First-principles data

Q: What does r2SCAN+rVV10 give for Ba2InGaN [P2_1/m]?
A: The stiffness coefficient c44 is 25.2 GPa, the stiffness coefficient c55 is 14.7 GPa, the stiffness coefficient c66 is 16.4 GPa, the stiffness coefficient c15 is 6.9 GPa, the stiffness coefficient c25 is -1.9 GPa and the stiffness coefficient c35 is 4.2 GPa.

Q: What does DFT-r2SCAN give for Sc6Ni5Rh [Cmmm]?
A: The small-sphere absorption in water over the 400–700 nm range is 21 μm²/μm³ and the small-sphere absorption in water over the 700–1350 nm range is 8.6 μm²/μm³.

Q: What does DFT-r2SCAN give for Sr6MnN5 [P6_3/mcm]?
A: The V_zz(Sr) is 8.89 ×10²¹ V/m², the EFG asymmetry (Sr) is 0.20, the modulus of the strontium nuclear quadrupole coupling e²Qq/h is 65.5 MHz, the highest Sr NQR frequency is 10.9 MHz, the V_zz(Mn) is -1.21 ×10²¹ V/m² and the EFG asymmetry (Mn) is 0.00.

Q: What does DFT-r2SCAN give for Sr3Ca2Pt2 [C2/m]?
A: The colour parameter L* is 82, the CIE 1976 a* coordinate is -4, the CIELAB yellow-blue coordinate b* is 21 and the chroma (C*_ab) is 22.

Task: estimate the r2SCAN shifted to the HSE06 gap result for Am2(CO3)2(C2O4)·2H2O [Amm2].
Answer: index of refraction along a at a wavelength of 589 nm 1.60, refractive index along the b axis at 589 nm 1.57 and refractive index at 589 nm for light polarized along c 1.57

Task: estimate the r2SCAN+rVV10 result for CuAlSe2 [P4_2/m].
Answer: stiffness coefficient c16 1.2 GPa

Q: What does DFT-HSE06 give for YZn3P3 [P63/mmc]?
A: The calculated lowest direct bandgap is 1.97 eV and the calculated E_gap with SO coupling is 0.77 eV.

Q: What does DFT-r2SCAN give for α-Al4SiC4?
A: The electron density-of-states effective mass is 0.77 m₀, the conduction band effective density of states N_c at room temperature is 1.7e+19 cm^-3, the energy separation to the next conduction band is 0.09 eV, the hole eff. mass is 2.4 m₀, the hole DOS effective mass is 5.2 m₀ and the valence band effective density of states N_v at room temperature is 3e+20 cm^-3.

Q: What does DFT-r2SCAN give for YMg4Pd2 [P4_2/mnm]?
A: The partial DOS of Y 4d states at E_F per eV and Y atom is 1.22 and the partial DOS of Pd 4d states at E_F per eV and Pd atom is 0.12.

Q: What does DFT-r2SCAN give for BiRuO4 [C2/c]?
A: The B/G ratio is 1.63, the longitudinal wave velocity is 4.75 km s⁻¹, the shear wave velocity is 2.76 km s⁻¹, the average acoustic velocity is 3.06 km s⁻¹, the Debye temperature (Θ_D) is 393 K and the minimum lattice thermal conductivity is 1.1 W/(m K).

Q: What does DFT-r2SCAN give for CaFe2P2 [I4/mmm]?
A: The ε′(633 nm) is 1.7 and the imaginary permittivity ε″ at 633 nm is 22.

Q: What does DFT-r2SCAN give for MgIr3P2 [C2/m]?
A: The average partial charge on magnesium by Bader partitioning is 1.69 e, the average partial charge on iridium by Bader partitioning is -0.53 e and the average partial charge on phosphorus by Bader partitioning is -0.05 e.